Task: estimate the HSE06 result for Se at a substitutional site (SeC) in cubic diamond (carbon) (charge -1, spin 1/2, about Cs symmetry, nucleus: C with 4 C at 1.52 to 1.56 Å, 2.56 Å from the atom with the most spin) (remark: this charge is never the stable one; probably depends on the cell's size).
Answer: A<sub>iso</sub>(¹³C) 34.2 MHz, anisotropic ¹³C HFC A<sub>aniso</sub> (A∥ = A<sub>iso</sub> + 2A_aniso) 0.53 MHz, site spin magnetisation (Voronoi-cell integration) 0.014 electrons, l = 0 projected spin population in the atom's PAW sphere 0.004 electrons and net p-electron spin within the atom's projector augmented-wave sphere -0.002 electrons

Task: estimate the r²SCAN+rVV10 result for fluorinated MgO(111), with 13.1 bridging F per nm², after adsorbing 6.6 HF per nm² (0.92 nm² cell) (remark: a rebuilt layer, which a real surface needn't reach).
Answer: Bader charge before modification (mean), lifted surface O bonded to 2 added H -1.73 e, mean Bader charge after the modification, lifted surface O bonded to 2 H of the added atoms -1.26 e, initial mean length of the O–Mg back bonds that survive modification, for surface O that ends up lifted and bonded to 2 added H 2.100 Å and ⟨d(O–Mg)⟩ after modification (unbroken back bonds, lifted surface O bound to 2 added H) 2.077 Å

Task: estimate the HSE06 on r²SCAN+rVV10 geometries result for a single layer of SnS-type SnGeSSe with Ge and S in the upper sublayer and Sn and Se in the lower sublayer (homogeneous polarization reversal with the lattice held fixed) (remark: not checked against measurements; not at this method's own saddle).
Answer: barrier to polarisation reversal 507.41 meV per 4-atom cell

Q: What does RPBE on r²SCAN+rVV10 geometries give for one Sr atom on free-standing pristine monolayer 1H-MoS2 (remark: not checked against measurements; assumes that the spin changes freely)?
A: The permeation barrier across the sheet, referenced to the lowest-energy site is 7.10 eV.

Task: estimate the r2SCAN result for Ga on Al's site next to a vacancy of O in α-Al2O3 (space group R-3c) (net spin 0 μB at charge +2 and 1 μB at charge +1, in a metastable form at charge +2) (remark: one charge is never the lowest (negative U); this method missed its lab check).
Answer: transition level ε(2+/1+) measured from the VBM 2.32 eV and transition level ε(2+/1+) measured down from the CBM 4.83 eV

Q: What does r²SCAN on r²SCAN+rVV10 geometries give for a Pca2_1 Hf<sub>0.5</sub>Zr<sub>0.5</sub>O<sub>2</sub> (101) slab in vacuum (8 cation layers) (P<sub>s</sub> along c, interleaved Hf and Zr atomic layers, double-sided HF adsorption, 3 per side per 37 Å² cell) (remark: not checked against measurements; includes the effect of the field from its faces' net charge; the bare film is only metastable; it may have no barrier to the lower form; only metastable)?
A: The ΔE per adsorbed HF with respect to the clean film (negative when adsorption is favored) is -2.056 eV.

Q: What does DD-r²SCAN give for an As-on-Zr substitution (AsZr) in baddeleyite (zirconia) (total magnetic moment 1 μB for q = 0 and 0 μB for q = -1) (remark: one charge is never the lowest (negative U); the host also self-traps holes; such values missed their lab check)?
A: The emission FWHM at 0 K for hole capture in charge state -1 is 0.47 eV.

Q: What does r²SCAN-D4//ωB97X-D3(BJ) give for the gas-phase dissociation SeMe(tBu) → SeMe + tBu (remark: not checked against measurements)?
A: The BDE at 0 K is 2.21 eV.

Task: estimate the ωB97M-V/C-PCM//B3LYP-D4 result for the aqueous cleavage of the Si-H bond of Si(SiH3)3-H (a cluster model of silicon) by water (no further explicit waters, etchant at 1 mol/L, direct path with no adduct) (remark: this method missed its lab check; the change with temperature is unreliable).
Answer: lg(k/s⁻¹) per bond from Eyring theory in pure H2O at 80 °C -15.7 and lg(k/s⁻¹) per bond from Eyring theory in pure H2O at 160 °C -11.2

Q: What does r²SCAN+rVV10 give for Be-doped antipolar orthorhombic Pbca HfO<sub>2</sub> with 3.12% Be on the cation sites and 1.56% charge-compensating O vacancies on the O sites (+2% biaxial strain relative to the polar phase's (111) plane, lowest-energy orientation for this phase, one Hf<sub>31</sub>BeO<sub>63</sub> SQS cell) (remark: not checked against measurements)?
A: The shortest cell edge in the pseudocubic setting is 5.058 Å, the pseudocubic lattice parameter b<sub>pc</sub>, with a<sub>pc</sub> ≤ b<sub>pc</sub> ≤ c<sub>pc</sub> is 5.072 Å and the longest edge of the pseudocubic cell is 5.267 Å.

Task: estimate the B3LYP-D4/C-PCM result for the intermediate in the aqueous cleavage of the Si-Br bond of Si(SiH3)3-Br (a cluster model of silicon after a halogen's etch) by water (4 further explicit waters, in pure water, associative path; at this point: adduct).
Answer: Si(central)–Br(leaving) bond length 2.891 Å, Si-O bond length (entering group) 1.836 Å and bond angle between the newly attached and departing groups 178 deg

Task: estimate the LAK on r²SCAN geometries result for an O atom (of a hydroxyl; neighbours Ga at 1.89 Å (which has 5 O), Ga at 1.94 Å (4 O); H at 0.984 Å; 0.98 Å from the defect) at an O vacancy holding two H (charge +2; as one H on metal and a hydroxyl; the missing O was bonded to 3 Ga; nearest metals Ga at 2.0 Å, Ga at 2.1 Å, Ga at 2.3 Å, Ga at 2.8 Å and Ga at 3.1 Å) in amorphous oxide of In and Ga in the atomic ratio 1:2 (remark: such values missed their lab check; a learned potential made the glass).
Answer: C_Q(¹⁷O) 7.04 MHz and EFG tensor asymmetry 0.61

Q: What does RPBE on r²SCAN geometries give for an Au-on-Ta substitution (AuTa) in tantalum nitride (space group P-6m2, no. 187) (rich limits from the elemental reference phases or the onset of spontaneous vacancy formation, neglecting secondary compound phases) (remark: not checked against measurements)?
A: The heat of solution of bulk gold at the Ta-rich limit is 5.37 eV and the heat of solution of bulk gold at the N-rich limit is 3.48 eV.

Task: estimate the r2SCAN result for Zr at the (11-23)[1-100] symmetric tilt grain boundary in hcp Ru (substituting on the most open Ru site, one solute atom per 0.83 nm²) (remark: this method missed its lab check).
Answer: segregation energy relative to a substitutional site in bulk Ru (negative = favorable segregation) -1.60 eV

Task: estimate the TASK on r²SCAN geometries result for SiGe:Zn (F-43m, [Zn] = 1.5×10²¹ cm⁻³, 6.25% of the Ge sublattice) (long-range-ordered alloy, regularly spaced neutral dopants, constrained to the pristine r2SCAN cell, no SO coupling) (remark: not checked against measurements).
Answer: energy of the L valley above the CBM (undoped) 0.541 eV and doping-induced shift of the L valley relative to the conduction band edge 0.044 eV

Task: estimate the LAK ΔSCF on r²SCAN geometries result for a Zn atom (with a share of the trapped electrons; neighbours O at 2.00, 2.04 and 2.09 Å; nearest metal Zn at 2.60 Å; 4.53 Å from the defect) at interstitial H (charge -1; as a hydroxyl; nearest metals Zn at 2.5 Å, Zn at 2.5 Å, Zn at 2.5 Å, Zn at 2.6 Å and Zn at 3.1 Å) in amorphous oxide of In and Zn in the atomic ratio 1:5 (remark: not checked against measurements; a learned potential made the glass; it may ionize in a larger cell; metals trap two of the electrons, and in HSE06 such forms are almost never as stable as charge +1; without the cell's charged background, about 0.2 eV higher per unit of positive charge).
Answer: Zn 2p BE shift vs. mean Zn BE of the defect-free film -0.11 eV

Q: What does rev-vdW-DF2 give for Al(acac)(CH3)2 adsorbed on Al/Cu-terminated θ-CuAl2(101) (acac: acetylacetonate)?
A: The shortest C–Cu bond length between adsorbate and surface is 2.07 Å, the shortest O–Al bond length between adsorbate and surface is 1.84 Å, the r(Al–C) within the adsorbate is 1.97 Å, the longest C-C bond length in the adsorbate is 1.52 Å, the length of the longest Al-O bond within the adsorbed species is 1.93 Å and the length of the longest C-O bond within the adsorbed species is 1.50 Å.

Task: estimate the HSE06-D3(BJ)//r²SCAN+rVV10 with a ωB97M-V cluster correction result for the reaction SiH2Cl2(g) → SiHCl2* + H* (dissociative adsorption; SiHCl2 goes to the Sn atom and H to the Ge atom) at the two atoms of one dimer (bare Ge and bare Sn) on otherwise H-saturated Ge(001)(2×1) (periodic surface cell, 2.56 nm²) (remark: not checked against measurements).
Answer: adsorption energy before reaction, E(adsorbed) − E(separated) -0.59 eV

Task: estimate the RPBE ΔSCF on r²SCAN+rVV10 geometries result for a C atom (in C4H10NSi; bonded to 2 H, N and C; one of 2 alike) of reacted SiH3(NEt2) (split into C4H10NSi (on Rh) and 3 × H (on Rh)) on Rh(111) (clean surface) (coverage 1.01 × 10¹⁴ cm⁻²) (remark: not checked against measurements; other products may be lower; the hole is probably overscreened in this small cell).
Answer: core-level C 1s binding-energy shift (relative to C bonded to 2 H, N and C in gaseous SiH3(NEt2), after adding the adsorbate-free surface's work function) -0.68 eV

Task: estimate the PBEsol result for a pair made of the B interstitial and a vacant vanadium site (B<sub>i</sub>–Va<sub>V</sub>) in vanadium disilicide (space group P6<sub>2</sub>22, no. 180) (in a hole beside the vacant site) (remark: not checked against measurements).
Answer: formation energy relative to that of off-center B on V's site -0.62 eV, relative formation energy of B (most stable site = 0) under extreme V-rich conditions, at which a native defect forms at no energy cost 4.12 eV, relative formation energy of B (most stable site = 0) under extreme Si-rich conditions, at which a native defect forms at no energy cost 0.00 eV and E<sub>f</sub> − E<sub>f</sub>,min for B sites at mid-range chemical potentials 1.47 eV

Task: estimate the r2SCAN result for interstitially incorporated Ta in amorphous Ni<sub>50</sub>Zr<sub>50</sub> (initially placed in the largest voids and relaxed, averaged over sites) (remark: this method missed its lab check; a learned potential made the glass; single hops understate the barrier to diffusion).
Answer: lowest single-hop migration barrier 1.35 eV

Task: estimate the LAK on r²SCAN geometries result for an In atom (bonded to 5 O; 2.28 Å from the defect) at an O vacancy (charge 0; the missing O was bonded to 2 In, 1 Ga and 1 Zn; nearest metals Zn at 1.4 Å, In at 1.8 Å, In at 2.3 Å, Ga at 2.7 Å and Ga at 3.8 Å) in non-crystalline In–Ga–Zn oxide with [In]:[Ga]:[Zn] = 2:3:1 (remark: such values missed their lab check, which had only other elements; a learned potential made the glass).
Answer: ¹¹⁵In NQCC (C_Q) 205 MHz

Q: What does harmonic transition-state theory on rev-vdW-DF2 give for the reaction Cu(CF3C(O)CC(CF3)O)(vtms)* → Cu(vtms)* + CF3C(O)CC(CF3)O* on Al/Cu-terminated η2-CuAl(001) (axes b < c < a) (vtms: vinyltrimethylsilane, SiC5H12) (remark: this method missed its lab check on barriers)?
A: The log10 of the forward rate coefficient in s⁻¹ at 200 °C is 11.7, the log10 of the forward rate coefficient in s⁻¹ at 300 °C is 11.9, the log10 of the forward rate coefficient in s⁻¹ at 400 °C is 12.0 and the lg(k<sub>rev</sub>/s⁻¹) at 300 °C, site-normalised, unit coverages is 5.2.

Task: estimate the r2SCAN result for In<sub>2</sub>O<sub>3</sub>:Te (Ia-3, [Te] = 9.5×10²⁰ cm⁻³, 3.12% of In sites) (periodic array of neutral dopants, site beside 6 O, at the undoped r2SCAN lattice, site symmetry 3) (remark: not checked against measurements; another form is close in energy, and other methods may prefer it).
Answer: mean NN distance d<sub>NN</sub> of Te 2.177 Å, distance from Te to its closest neighboring atom 2.030 Å, maximum Te–ligand bond length 2.324 Å, magnitude of the Te off-centring from the lattice site 0.09 Å, mean undoped-host bond length at the substitution site 2.183 Å and mean linear eigenstrain of the cell 0.295 %

Task: estimate the r²SCAN+rVV10 result for N<sub>2</sub>O on an aminated monoclinic HfO<sub>2</sub>(001) slab with 3.8 bridging NH<sub>2</sub> and 3.8 bridging OH per nm² (non-dissociative adsorption, θ = 0.95 nm⁻²) (remark: not checked against measurements; the surface is metastable, as it has a lower form).
Answer: binding energy to the surface (negative if bound) -0.39 eV

Q: What does r2SCAN give for a Ga atom (bonded to 4 O; 2.66 Å from the defect) at interstitial H (charge +1; as a hydroxyl; nearest metals Ga at 2.4 Å, Ga at 2.5 Å, In at 2.5 Å, Ga at 2.7 Å and Ga at 3.3 Å) in amorphous oxide of In and Ga in the atomic ratio 1:5 (remark: not checked against measurements; a learned potential made the glass; without the cell's charged background, about 0.2 eV higher per unit of positive charge; with the core hole its sign may differ)?
A: The initial-state chemical shift of the Ga 1s binding energy from its mean in the defect-free film is 0.14 eV and the initial-state Ga 1s core-level binding energy shift relative to the same atom in the defect-free structure is 0.16 eV.

Q: What does r²SCAN+rVV10 give for the band of the W-F stretch of F bonded to W (one mode per cell) at the reacting site before the step WF4* → WF3* + F* (earlier: WF6 dissociates at its bond to F, then the fragment gives F to the face) on Mo(110) (clean) (supercell cross-section 1.1 nm²)?
A: The d<sub>avg</sub> of the bonds involved in the stretching mode is 1.857 Å and the longitudinal interatomic force constant (Cartesian IFC) of the bond is 25.5 eV/Å².

Q: What does ωB97M-V/SMD//B3LYP-D4 give for the aqueous oxidation of the Si-Si bond of SiH(NH2)2-SiH3 (a cluster model of silicon-rich nitride) by H2O2 (1 M etchant, 3 extra explicit solvent waters, competing path to the lowest found, oxidation in multiple steps) (remark: this method missed its lab check)?
A: The overall free-energy barrier ΔG‡ (25 °C, largest climb from the reactants or any earlier minimum) is 70.9 kJ mol⁻¹.

Q: What does B2GP-PLYP-D3(BJ)//ωB97X-D3(BJ) give for the gas-phase dissociative ionization e⁻ + W(vtms)(CO)4 → W(CO)4⁺ + SiMe3(vinyl) + 2 e⁻ (vtms: vinyltrimethylsilane) (remark: not checked against measurements)?
A: The reaction threshold energy from thermochemistry at 0 K is 10.55 eV.

Task: estimate the r²SCAN on r²SCAN+rVV10 geometries result for a Cl atom (in BCl2; bonded to B) of the adsorbed product of the step BCl3 → BCl2* + Cl* on Al(111) (clean surface) (coverage 0.91 × 10¹⁴ cm⁻²) (remark: the product may have lower forms).
Answer: ground-state Bader charge of Cl -0.72 e, final-state Bader charge of Cl, including the core-hole charge -0.08 e and ΔN<sub>Bader</sub> of the adsorbate (core-hole state minus ground state, overestimates charge transfer) 0.72

Q: What does HSE06 give for B on C's site next to Be on Si's site in 4H-SiC (space group P63mc) (4H polytype, charge 0, spin 1/2, on the hexagonal site of Si and the quasi-cubic site of C, about Cs symmetry, nucleus: Si with 3 C at 1.87 to 1.90 Å and 1 B at 1.96 Å, 1.96 Å from the atom with the most spin, mean of 2 alike) (remark: this charge is never the stable one; probably depends on the cell's size)?
A: The site spin magnetisation (Voronoi-cell integration) is 0.029 electrons, the net p-electron spin within the atom's projector augmented-wave sphere is 0.018 electrons and the atomic d spin population ρ<sub>d</sub> (PAW sphere) is 0.007 electrons.

Q: What does LAK + defect scattering theory give for a pair made of the O interstitial and a vacant Ca site (O<sub>i</sub>–Va<sub>Ca</sub>) in Al<sub>2</sub>Ca (space group Fd-3m, no. 227) (remark: not checked against measurements)?
A: The residual resistivity per atomic percent in the dilute limit is 16.4 μΩ cm per at.%.